compound; case; functional; remark; result
gas-phase reaction P(NEt2)3 → P(NEt2)2 + NEt2; -; ωB97M(2)//PBE0-D3(BJ); not checked against measurements; ΔH_diss(298 K) of the bond 284.6 kJ mol⁻¹
gas-phase reaction SeMe(iBu) → SeMe + iBu; -; ωB97M-V//PBE0-D3(BJ); -; "ΔH_diss(298 K) of the bond 255.4 kJ mol⁻¹; ΔGr at 298 K and 1 bar 203 kJ mol⁻¹; ΔGr at 500 K and 1 bar 166 kJ mol⁻¹; ΔGr at 700 K and 1 bar 129 kJ mol⁻¹"
gas-phase reaction Ga(NMe2)(OiPr)2 → Ga(OiPr)2 + NMe2; -; ωB97M(2)//PBE0-D3(BJ); not checked against measurements; ΔH_diss(298 K) of the bond 314.4 kJ mol⁻¹
gas-phase reaction HfCl3(OPh) → HfCl3 + OPh; -; ωB97M(2)//PBE0-D3(BJ); not checked against measurements; ΔH_diss(298 K) of the bond 444.2 kJ mol⁻¹
gas-phase reaction TeMe(NEt2) → TeMe + NEt2; -; r²SCAN-D4//PBE0-D3(BJ); "not checked against measurements; spin-orbit coupling is treated only roughly"; ΔH_diss(298 K) of the bond 142.0 kJ mol⁻¹
gas-phase reaction MoOF4 → MoF4 + O; -; CCSD(T)//PBE0-D3(BJ); not checked against measurements; ΔH_diss(298 K) of the bond 575.0 kJ mol⁻¹
gas-phase reaction GeMe3(acac) → GeMe3 + acac; acac: acetylacetonato; ωB97M(2)//PBE0-D3(BJ); not checked against measurements; ΔH_diss(298 K) of the bond 333.2 kJ mol⁻¹
the gas-phase reaction WCp(CO)2(NO) → W(CO)2(NO) + Cp; -; PBE0-D3(BJ); not checked against measurements; "ΔH_diss(298 K) of the bond 545.5 kJ mol⁻¹; ΔS of reaction at T = 298 K and p = 1 bar 216 J/(mol K)"
gas-phase reaction P(iPr)3 → P(iPr)2 + iPr; -; PBE0-D3(BJ); -; "ΔH_diss(298 K) of the bond 260.1 kJ mol⁻¹; ΔS of reaction at T = 298 K and p = 1 bar 211 J/(mol K)"
the gas-phase reaction TiF2Cl2 → TiF2Cl + Cl; -; r²SCAN-D4//PBE0-D3(BJ); -; ΔH_diss(298 K) of the bond 417.3 kJ mol⁻¹
gas-phase reaction MgCl(SH) → MgCl + SH; -; ωB97M-V//PBE0-D3(BJ); not checked against measurements; "ΔH_diss(298 K) of the bond 351.9 kJ mol⁻¹; ΔGr at 298 K and 1 bar 314 kJ mol⁻¹; ΔGr at 500 K and 1 bar 287 kJ mol⁻¹; ΔGr at 700 K and 1 bar 260 kJ mol⁻¹"
the gas-phase reaction Fe(hfac)2 → Fe(hfac) + hfac; hfac: hexafluoroacetylacetonato; ωB97M(2)//PBE0-D3(BJ); "not checked against measurements; a ground state's spin is unsure"; ΔH_diss(298 K) of the bond 500.5 kJ mol⁻¹